Calculations on a surface In atom (bonded to 5 O, and to O of the adsorbate; 0.9 Å below the adsorbate-free surface's top heavy atom) beside intact adsorbed acetic acid on (111)-oriented bixbyite In2O3 with a bare surface (0.56 nm⁻² coverage) with HSE06 ΔSCF on r2SCAN+rVV10 geometries (remark: at best metastable, as a reacted form is lower) yield a core-level In 3d5/2 binding-energy shift (relative to the substrate's own line) of -0.29 eV.